a-Si3N4 with 4.3 NH2/nm² and 4.3 NH/nm², reaction [C5H7O2]* + Ru(PhEt)(Et-chd) → [C5H7O2]Ru(PhEt)* + Et-chd (Ru(PhEt)(Et-chd) = (1-ethyl-1,4-cyclohexadiene)(ethylbenzene)ruthenium) at a full inhibitor layer of acetylacetone (enol) (bound by Hacac + NH2* → C5H7O2* + NH3; 3.4 per nm²), 1.16 nm² slab cell, gas phase at 10 Pa | transition-state theory on r2SCAN+rVV10 (remark: not checked against measurements; crowded by its periodic images; from a constrained structure, not a true saddle; its edge-sharing tetrahedra may be unusually reactive; one patch of a glass that a learned potential made; the products lie above the transition state; the slab has a lower form; with estimated vibrations) | log10 of the net rate per site in s⁻¹ at 150 °C, ignoring competing reactions: -25.4 | log10 of the net rate per site in s⁻¹ at 250 °C, ignoring competing reactions: -20.5 | log10 of the net rate per site in s⁻¹ at 350 °C, ignoring competing reactions: -17.2
amorphous SiO2 surface bearing 4.1 OH groups per nm², reaction PhSH → SPh* + H* (by S-H scission, opening one of the surface's Si-O bonds; PhSH = benzenethiol), 1.45 nm² slab cell, gas phase at 10 Pa | transition-state theory on rev-vdW-DF2//r2SCAN+rVV10 (remark: this method missed its lab check on sticking probabilities; one patch of a glass that a learned potential made; the product can fall back, so it assumes a further step that takes 1 s; the slab has a lower form; with estimated vibrations) | log10 of the net rate per site in s⁻¹ at 150 °C, ignoring competing reactions: -18.3 | log10 of the net rate per site in s⁻¹ at 250 °C, ignoring competing reactions: -17.7 | log10 of the net rate per site in s⁻¹ at 350 °C, ignoring competing reactions: -17.3 | log10 of the net rate per site in s⁻¹ at 450 °C, ignoring competing reactions: -17.1
bare (110) face of tungsten, reaction SiH3(NiPr2) → SiH2(NiPr2)* + H* (SiH3(NiPr2) = (diisopropylamino)silane) at a full inhibitor layer of (dimethylamino)trimethylsilane (bound by SiMe3(NMe2) → SiC5H14N* + ½ H2; 2.0 per nm²), 1.48 nm² slab cell, gas phase at 10 Pa | transition-state theory on rev-vdW-DF2//r2SCAN+rVV10 (remark: not checked against measurements; an unconfirmed saddle; other bonds change too; the inhibitors move aside, over an unknown barrier; with estimated vibrations) | log10 of the net rate per site in s⁻¹ at 150 °C, ignoring competing reactions: 4.3 | log10 of the net rate per site in s⁻¹ at 250 °C, ignoring competing reactions: 4.3 | log10 of the net rate per site in s⁻¹ at 350 °C, ignoring competing reactions: 4.3